DFT results

Task: estimate the PBEsol result for substitutional Ge on the In site (Ge_{In}) in inverse perovskite InSc3N (1 in 7).
Answer: substitution energy -0.31 eV

Task: estimate the r2SCAN result for substitutional Cs on the Ba site (Cs_{Ba}) (site 2 of 2) in Bi2Ba2O7 (#74) (1 in 8).
Answer: substitution energy 5.34 eV

Task: estimate the HSE06 result for substitutional Hf on the Ti site (Hf_{Ti}) (next to 6 Al, 2 Cu and 4 Ti) in Al5CuTi6 (#65) (1 in 18) (remark: doubtful: it includes the strain energy of another functional's geometry).
Answer: substitution energy 0.27 eV

Q: What does SevenNet-l3i5 (machine-learned potential) give for substitutional Br on the Se site (Br_{Se}) (site 3 of 3) in Zn4Mg2S3Se3 (#6) (1 in 6)?
A: The substitution energy is 0.23 eV.

Q: What does r2SCAN give for substitutional N on the O site (N_{O}) in OsTiSr2O6 (#225) (1 in 18)?
A: The substitution energy is 3.01 eV.

Q: What does r2SCAN+rVV10+SOC give for S substituting for Br in Tl5Te2Br (I4/mcm) (1 in 4) (remark: doubtful: it includes the strain energy of another functional's geometry)?
A: The substitution energy is 1.44 eV.

Task: estimate the PBEsol result for substitutional Ga on the In site (Ga_{In}) (6-fold site) in orthorhombic barium indium oxide (1 in 8).
Answer: substitution energy -0.39 eV

Task: estimate the MACE-MPA-0 (machine-learned potential) result for substitutional Si on the Ga site (Si_{Ga}) in Ga2Mo2C (#194) (1 in 16).
Answer: substitution energy -0.11 eV

Task: estimate the OFR2 result for substitutional Y on the Sc site (Y_{Sc}) in Ni4ScAs2 (#136) (1 in 4) (remark: doubtful: it includes the strain energy of another functional's geometry).
Answer: substitution energy -0.34 eV

Task: estimate the PBEsol result for substitutional K on the Sr site (K_{Sr}) in Pt7CaSr2Si2 (#12) (1 in 6).
Answer: substitution energy 1.80 eV

Task: estimate the PET-OMAD-S (machine-learned potential) result for In substituting for Au (site 1 of 2) in La2Au3Ag (Fmmm) (1 in 18) (remark: doubtful: it relaxed to a cell whose proportions differ from the given one's by over 8%).
Answer: substitution energy 0.05 eV

Task: estimate the HSE06 result for Fe substituting for Cu (next to 10 Cu and 2 In) in Cu7In (Fm-3m) (1 in 28) (remark: doubtful: it includes the strain energy of another functional's geometry).
Answer: substitution energy 0.56 eV

Q: What does N12 give for substitutional I on the Te site (I_{Te}) (5-fold site) in SnBa2Te3 (#2) (1 in 18) (remark: doubtful: it includes the strain energy of another functional's geometry)?
A: The substitution energy is 0.39 eV.

Q: What does PET-OMat-S (machine-learned potential) give for Hg substituting for In in InGaAlN3 (Cc) (1 in 6)?
A: The substitution energy is 2.71 eV.

Q: What does r2SCAN+rVV10+SOC give for Pb substituting for Sr in α-SrCN2 (Pnma) (1 in 8) (remark: doubtful: it includes the strain energy of another functional's geometry)?
A: The substitution energy is 4.58 eV.

Q: What does HSE06 give for substitutional Hf on the Zr site (Hf_{Zr}) in Cu2Au3Zr3 (#189) (1 in 9)?
A: The substitution energy is 0.08 eV.